At the GW (G0W0@r²SCAN) level, the point defect Mg(i)^{×} in Mg2Cd3Zn3O8 (No. 6) (32-atom host supercell) shows a calculated width of the largest electronic gap close to E_F of 1.450 eV and a calculated gap between the highest occupied and lowest unoccupied levels of 1.450 eV.

At the PET-OMat-S (machine-learned potential) level, Cs2GeCl5I (I4mm) shows a stiffness matrix element C44 of 4.86 GPa, a ν_VRH of 0.271, a polycrystalline P-wave velocity of 2.062 km s⁻¹, a transverse elastic wave velocity in the polycrystal of 1.156 km s⁻¹ and a Debye temperature from elastic constants of 116.4 K.